Simulation summary

When Ca4BiTe2I in I4/mmm is calculated with TPSSh, the calculated lowest direct band-gap energy E$_{dir}$ is 1.600 eV.
We ran r²SCAN+SOC on LaPdGaN in No. 129 and found that its formation energy per atom is -1.07 eV per atom.
When D03 Mg$_{3}$La is calculated with r²SCAN, the dimensionless electron–phonon coupling λ$_{el}$-ph is 0.285 and the average distance an electron travels between collisions at room temperature is 9.091 nm.
When Mg$_{2}$Zn$_{3}$Se$_{4}$Te in No. 160 is calculated with GGA-PBEsol, the electron band mass is 0.11 m_0.